First-principles data

Within r²SCAN with semicore states, an In atom (bonded to 5 O at 2.09 to 2.25 Å) in a-In-Zn-O (cation ratio In:Zn = 2:1) (melt-quench model no. 6, without defects) (remark: such values missed their lab check, which had only other elements; a learned potential made the glass) is found to have a C_Q (e²qQ/h) of ¹¹⁵In of -230 MHz.